First-principles data

DFT (r2SCAN) predicts that Ta [Im-3m] (in tension along [111], other stresses relaxed) (remark: the structure may change to another form before the highest stress; past the first instability in r2SCAN) has a distance between the Ta-Ta neighbours that the load stretches most (at 22.5% tensile strain) of 3.504 Å, a distance between the Ta-Ta neighbours that the load stretches most (at 25% tensile strain) of 3.576 Å, a distance between the Ta-Ta neighbours that the load stretches most (at 27.5% tensile strain) of 3.647 Å, a distance between the Ta-Ta neighbours that the load stretches most (at 30% tensile strain) of 3.719 Å, a distance between the Ta-Ta neighbours that the load stretches most (at 32.5% tensile strain) of 3.790 Å and a distance between the Ta-Ta neighbours that the load stretches most (at 35% tensile strain) of 3.862 Å.